dissociative electron attachment to gas-phase VF3 yielding F⁻ and VF2; r2SCAN-D4//ωB97X-D3(BJ) (remark: not checked against measurements); thermochemical threshold at 0 K: 2.09 eV
the gas-phase dissociative ionization e⁻ + GaMe2(iBu) → GaMe(iBu) + CH3⁺ + 2 e⁻; ωB97M-V//ωB97X-D3(BJ) (remark: not checked against measurements); thermochemical threshold at 0 K: 12.97 eV
gas-phase electron–FeH2(CO) collision process yielding the FeH(CO)⁺ fragment ion, a neutral H atom and 2 free electrons; r2SCAN-D4//ωB97X-D3(BJ) (remark: not checked against measurements; a ground state's spin is unsure); thermochemical threshold at 0 K: 9.92 eV
gas-phase dissociative electron attachment e⁻ + SbCl2(NHMe) → SbCl(NHMe) + Cl⁻; ωB97M-V//ωB97X-D3(BJ) (remark: not checked against measurements); thermochemical threshold at 0 K: -0.09 eV
gas-phase ion-pair formation e⁻ + AlMe(NEtMe) → AlMe⁺ + NEtMe⁻ + e⁻; B2GP-PLYP-D3(BJ)//ωB97X-D3(BJ) (remark: not checked against measurements); thermochemical threshold at 0 K: 9.51 eV
gas-phase ion-pair formation e⁻ + SiMe2 → SiMe⁺ + CH3⁻ + e⁻; B2GP-PLYP-D3(BJ)//ωB97X-D3(BJ) (remark: not checked against measurements); thermochemical threshold at 0 K: 10.06 eV
the gas-phase ion-pair formation e⁻ + ZrCl2(OMe) → ZrCl(OMe)⁺ + Cl⁻ + e⁻; B2GP-PLYP-D3(BJ)//ωB97X-D3(BJ) (remark: not checked against measurements); thermochemical threshold at 0 K: 8.31 eV
the gas-phase dissociative electron attachment e⁻ + InMe2(NMe3) → InMe2⁻ + NMe3; ωB97M-V//ωB97X-D3(BJ) (remark: not checked against measurements); thermochemical threshold at 0 K: -0.55 eV
gas-phase ion-pair formation e⁻ + GaMe3(PH3) → GaMe2(PH3)⁺ + CH3⁻ + e⁻; CCSD(T)//ωB97X-D3(BJ) (remark: not checked against measurements); thermochemical threshold at 0 K: 8.44 eV
gas-phase dissociative ionization e⁻ + Ru(MeCp) → Ru + MeCp⁺ + 2 e⁻; CCSD(T)//ωB97X-D3(BJ) (remark: not checked against measurements; some of this molecule's thresholds have a large triples correction; an atom's spin-orbit lowering may be too small; a ground state's spin is unsure); thermochemical threshold at 0 K: 11.48 eV
gas-phase dissociative ionization e⁻ + MoCl3(OEt) → MoCl2(OEt)⁺ + Cl + 2 e⁻; ωB97M-V//ωB97X-D3(BJ) (remark: not checked against measurements); thermochemical threshold at 0 K: 11.28 eV
gas-phase electron–RuHCl3 collision process yielding the RuCl3⁺ fragment ion, a neutral H atom and 2 free electrons; r2SCAN-D4//ωB97X-D3(BJ) (remark: not checked against measurements; a ground state's spin is unsure); thermochemical threshold at 0 K: 11.56 eV
gas-phase dissociative attachment (e + CF3CF2CHF2 → CHF2⁻ + C2F5), parent molecule: 1,1,1,2,2,3,3-heptafluoropropane; PBE0-D3(BJ)//ωB97X-D3(BJ) (remark: not checked against measurements); thermochemical threshold at 0 K: 3.18 eV
the gas-phase dissociative electron attachment e⁻ + AlCl(NH2)2 → AlCl(NH2)⁻ + NH2; PBE0-D3(BJ)//ωB97X-D3(BJ) (remark: not checked against measurements); thermochemical threshold at 0 K: 2.77 eV
gas-phase dissociative electron attachment e⁻ + Hf(NH2)3(NMe2) → Hf(NH2)2(NMe2) + NH2⁻; ωB97M-V//ωB97X-D3(BJ) (remark: not checked against measurements); thermochemical threshold at 0 K: 3.95 eV
gas-phase dissociative ionization e⁻ + InMe2(acac) → InMe(acac) + CH3⁺ + 2 e⁻, acac: acetylacetonato; r2SCAN-D4//ωB97X-D3(BJ) (remark: not checked against measurements); thermochemical threshold at 0 K: 12.68 eV
gas-phase electron–TeOF4 collision process yielding the TeF4⁺ fragment ion, a neutral O atom and 2 free electrons; r2SCAN-D4//ωB97X-D3(BJ) (remark: not checked against measurements); thermochemical threshold at 0 K: 13.85 eV
gas-phase dissociative ionization e⁻ + MnCp(OH) → MnCp + OH⁺ + 2 e⁻; B2GP-PLYP-D3(BJ)//ωB97X-D3(BJ) (remark: not checked against measurements); thermochemical threshold at 0 K: 17.08 eV
gas-phase ion-pair formation e⁻ + CuEt → Cu⁻ + C2H5⁺ + e⁻; PBE0-D3(BJ)//ωB97X-D3(BJ) (remark: not checked against measurements); thermochemical threshold at 0 K: 9.13 eV
gas-phase dissociative attachment (e + Co(SiCl3)(CO)3 → SiCl3 + Co(CO)3⁻); ωB97M-V//ωB97X-D3(BJ) (remark: not checked against measurements; far from the other functionals; the double hybrid and the other functionals disagree); thermochemical threshold at 0 K: 0.95 eV
the gas-phase dissociative electron attachment e⁻ + SiMeF3 → SiMeF2⁻ + F; CCSD(T)//ωB97X-D3(BJ) (remark: not checked against measurements); thermochemical threshold at 0 K: 5.50 eV
Cl⁺ fragment ion production via e⁻ + SbF2Cl → SbF2 + Cl⁺ + 2e⁻ in the gas phase; PBE0-D3(BJ)//ωB97X-D3(BJ) (remark: not checked against measurements); thermochemical threshold at 0 K: 16.58 eV
gas-phase ion-pair formation e⁻ + SiMe2(OH) → SiMe(OH)⁺ + CH3⁻ + e⁻; ωB97M-V//ωB97X-D3(BJ) (remark: not checked against measurements); thermochemical threshold at 0 K: 10.22 eV
reaction SiH2BrI(g) + e⁻ → SiHBrI⁻(g) + H(g); ωB97M-V//ωB97X-D3(BJ) (remark: not checked against measurements); thermochemical threshold at 0 K: 0.99 eV
the gas-phase ion-pair formation e⁻ + ZrH2Cl → ZrHCl⁺ + H⁻ + e⁻; CCSD(T)//ωB97X-D3(BJ) (remark: not checked against measurements; a structure keeps a stray imaginary mode); thermochemical threshold at 0 K: 9.47 eV
gas-phase ion-pair formation e⁻ + GeCl3(NHMe) → GeCl2(NHMe)⁺ + Cl⁻ + e⁻; B2GP-PLYP-D3(BJ)//ωB97X-D3(BJ) (remark: not checked against measurements); thermochemical threshold at 0 K: 7.73 eV
the gas-phase dissociative ionization e⁻ + TaCl2(NH2) → TaCl2⁺ + NH2 + 2 e⁻; ωB97M-V//ωB97X-D3(BJ) (remark: not checked against measurements; a ground state's spin is unsure; spin-contaminated); thermochemical threshold at 0 K: 12.28 eV
Br⁺ fragment ion production via e⁻ + CHFBr2 → CHFBr + Br⁺ + 2e⁻ in the gas phase; CCSD(T)//ωB97X-D3(BJ); thermochemical threshold at 0 K: 14.42 eV
gas-phase dissociative electron attachment e⁻ + Ta(NEt)F3 → TaF3 + NEt⁻; B2GP-PLYP-D3(BJ)//ωB97X-D3(BJ) (remark: not checked against measurements); thermochemical threshold at 0 K: 5.83 eV
gas-phase ion-pair formation e⁻ + BHEt → BH⁻ + C2H5⁺ + e⁻; r2SCAN-D4//ωB97X-D3(BJ) (remark: not checked against measurements); thermochemical threshold at 0 K: 11.49 eV
gas-phase dissociative electron attachment e⁻ + SnMe2(CF3) → SnMe2 + CF3⁻; ωB97M-V//ωB97X-D3(BJ) (remark: not checked against measurements); thermochemical threshold at 0 K: -0.06 eV
e + OsO → Os+ + O- + e (ion-pair production, gas phase); B2GP-PLYP-D3(BJ)//ωB97X-D3(BJ) (remark: not checked against measurements; a ground state's spin is unsure; lacks the spin-orbit correction); thermochemical threshold at 0 K: 12.12 eV